r²SCAN+U gives interstitial O in BaNiO2 (Cmcm) a relaxation volume of one O interstitial of 8.5 Å3, a Δμ_tot of the cell upon incorporation of a single O atom of 4 μ_B and an abs(ΔV) for one added O atom of 8.5 Å3.

HSE06, as a correction to r²SCAN+rVV10 predicts that the KNdCdTe₃ (100) surface (Cmcm, no. 63) (against: water) (remark: a learned potential puts a cut that couldn't be used 0.06 J/m² lower; 4f levels left out) has a HSE06-calculated ionization energy (IE) of 4.89 eV and an EA (HSE06) of 3.01 eV.